Computed values

crystal & symmetry & functional & result \\
\hline
orthorhombic GaY3S6 & Cmc21, #36 & the study of doping limits (r2SCAN, against HSE06's band edges) & lowest Fermi level attainable by p-type doping, referenced to the VBM 0.41 eV; n-type doping limit below the conduction band minimum 0.37 eV \\
emplectite (CuBiS2) & - & the study of doping limits (r2SCAN+rVV10, against HSE06's band edges) & lowest Fermi level attainable by p-type doping, referenced to the VBM 0.07 eV; n-type doping limit below the conduction band minimum 0.31 eV \\
orthorhombic ordered Mg0.25Zn0.75O & Pmn21, #31 & the study of doping limits (r2SCAN, against HSE06's band edges) & lowest Fermi level attainable by p-type doping, referenced to the VBM 0.22 eV; n-type doping limit below the conduction band minimum -1.46 eV \\
hexagonal WSeS & P-6m2, #187 & the study of doping limits (r2SCAN+rVV10, against HSE06's band edges) & lowest Fermi level attainable by p-type doping, referenced to the VBM -1.96 eV; n-type doping limit below the conduction band minimum -1.40 eV \\
orthorhombic ZnCd2S3 & Cmc21, #36 & the study of doping limits (r2SCAN+rVV10, against HSE06's band edges) & lowest Fermi level attainable by p-type doping, referenced to the VBM -0.20 eV; n-type doping limit below the conduction band minimum -0.48 eV; larger of the n-type and p-type doping limits -0.20 eV \\
tetragonal PtBa3O4 & I4/mmm, #139 & the study of doping limits (r2SCAN, against HSE06's band edges) & lowest Fermi level attainable by p-type doping, referenced to the VBM -0.07 eV \\
ZnBe4Se5 & I-4 & the study of doping limits (r2SCAN, against HSE06's band edges) & lowest Fermi level attainable by p-type doping, referenced to the VBM -0.57 eV; n-type doping limit below the conduction band minimum 0.73 eV \\
Cs2Ca2BiSb & P4/nmm & the study of doping limits (r2SCAN+rVV10, against HSE06's band edges) & lowest Fermi level attainable by p-type doping, referenced to the VBM 0.03 eV; n-type doping limit below the conduction band minimum -0.73 eV \\
trigonal W4As3S8 & P-3, #147 & the study of doping limits (r2SCAN+rVV10, against HSE06's band edges) & lowest Fermi level attainable by p-type doping, referenced to the VBM -1.75 eV; n-type doping limit below the conduction band minimum -0.36 eV \\
cubic Zn4O7B2 & F4132, #210 & the study of doping limits (r2SCAN, against HSE06's band edges) & lowest Fermi level attainable by p-type doping, referenced to the VBM 1.64 eV; n-type doping limit below the conduction band minimum -0.51 eV \\
ZnBeSe2 & I-42d & the study of doping limits (r2SCAN, against HSE06's band edges) & lowest Fermi level attainable by p-type doping, referenced to the VBM -0.51 eV; n-type doping limit below the conduction band minimum 0.86 eV \\
ilmenite-type SnZnO3 & - & the study of doping limits (r2SCAN, against HSE06's band edges) & lowest Fermi level attainable by p-type doping, referenced to the VBM 2.04 eV; n-type doping limit below the conduction band minimum -0.63 eV \\
tetragonal Bi2OS2 & P4/nmm, #129 & the study of doping limits (r2SCAN+rVV10, against HSE06's band edges) & lowest Fermi level attainable by p-type doping, referenced to the VBM 0.48 eV; n-type doping limit below the conduction band minimum -0.03 eV \\
Ga2Se5 & C2 & the study of doping limits (r2SCAN+rVV10, against HSE06's band edges) & lowest Fermi level attainable by p-type doping, referenced to the VBM 0.08 eV \\
orthorhombic Ga3SeS2 & Cmcm, #63 & the study of doping limits (r2SCAN+rVV10, against HSE06's band edges) & lowest Fermi level attainable by p-type doping, referenced to the VBM -0.38 eV \\
orthorhombic MoNb2SiTe6 & Pnma, #62 & the study of doping limits (r2SCAN+rVV10, against HSE06's band edges) & lowest Fermi level attainable by p-type doping, referenced to the VBM 0.03 eV; n-type doping limit below the conduction band minimum 0.44 eV \\
triclinic TaLi6Sb17O48 & P1, #1 & the study of doping limits (r2SCAN, against HSE06's band edges) & lowest Fermi level attainable by p-type doping, referenced to the VBM 1.68 eV \\
hexagonal ScCsO2 & P63/mmc, #194 & the study of doping limits (r2SCAN, against HSE06's band edges) & lowest Fermi level attainable by p-type doping, referenced to the VBM 0.59 eV; n-type doping limit below the conduction band minimum 1.85 eV \\
monoclinic InK3Sb2 & P21/c, #14 & the study of doping limits (r2SCAN+rVV10, against HSE06's band edges) & lowest Fermi level attainable by p-type doping, referenced to the VBM -0.08 eV; n-type doping limit below the conduction band minimum -0.14 eV \\
orthorhombic SrB2S4 & Cccm, #66 & the study of doping limits (r2SCAN, against HSE06's band edges) & lowest Fermi level attainable by p-type doping, referenced to the VBM 0.20 eV; n-type doping limit below the conduction band minimum 0.91 eV; larger of the n-type and p-type doping limits 0.91 eV \\
rhombohedral SrBaTeSe & R3m, #160 & the study of doping limits (r2SCAN, against HSE06's band edges) & lowest Fermi level attainable by p-type doping, referenced to the VBM -0.29 eV; n-type doping limit below the conduction band minimum -1.35 eV; larger of the n-type and p-type doping limits -0.29 eV \\
orthorhombic TiCa2O4 & Pbca, #61 & the study of doping limits (r2SCAN, against HSE06's band edges) & lowest Fermi level attainable by p-type doping, referenced to the VBM 1.43 eV; n-type doping limit below the conduction band minimum -0.99 eV \\
monoclinic Zr2GeSeS4 & P21/m, #11 & the study of doping limits (r2SCAN+rVV10, against HSE06's band edges) & lowest Fermi level attainable by p-type doping, referenced to the VBM -0.37 eV; n-type doping limit below the conduction band minimum -0.13 eV \\
orthorhombic TiIn2ZnO6 & Ibca, #73 & the study of doping limits (r2SCAN, against HSE06's band edges) & lowest Fermi level attainable by p-type doping, referenced to the VBM 2.19 eV; n-type doping limit below the conduction band minimum 1.24 eV \\
CsAlS2 & C2/c & the study of doping limits (r2SCAN, against HSE06's band edges) & lowest Fermi level attainable by p-type doping, referenced to the VBM -0.26 eV; n-type doping limit below the conduction band minimum 0.43 eV \\
NaLi2Sb & Fm-3m & the study of doping limits (r2SCAN, against HSE06's band edges) & lowest Fermi level attainable by p-type doping, referenced to the VBM -0.85 eV; n-type doping limit below the conduction band minimum 0.21 eV \\
Al8Sb2Te9 & P21 & the study of doping limits (r2SCAN+rVV10, against HSE06's band edges) & lowest Fermi level attainable by p-type doping, referenced to the VBM 0.77 eV; n-type doping limit below the conduction band minimum 0.45 eV; min(n-type doping limit below CBM, p-type doping limit above VBM) 0.45 eV \\
hexagonal ZnNaP & P63/mmc, #194 & the study of doping limits (r2SCAN, against HSE06's band edges) & lowest Fermi level attainable by p-type doping, referenced to the VBM -0.32 eV; n-type doping limit below the conduction band minimum 0.08 eV \\
orthorhombic GeSi4H2 & Cmcm, #63 & the study of doping limits (r2SCAN+rVV10, against HSE06's band edges) & lowest Fermi level attainable by p-type doping, referenced to the VBM -1.00 eV; n-type doping limit below the conduction band minimum -0.27 eV \\
Mg5Al2Te8 & I-4m2 & the study of doping limits (r2SCAN+rVV10, against HSE06's band edges) & lowest Fermi level attainable by p-type doping, referenced to the VBM 0.73 eV; n-type doping limit below the conduction band minimum 0.44 eV; min(n-type doping limit below CBM, p-type doping limit above VBM) 0.44 eV \\
monoclinic Sb3O4F7 & P21/m, #11 & the study of doping limits (r2SCAN+rVV10, against HSE06's band edges) & lowest Fermi level attainable by p-type doping, referenced to the VBM 2.01 eV \\
AgAu2Sc6Ga3O15 & Cmc21 & the study of doping limits (r2SCAN, against HSE06's band edges) & lowest Fermi level attainable by p-type doping, referenced to the VBM 0.29 eV \\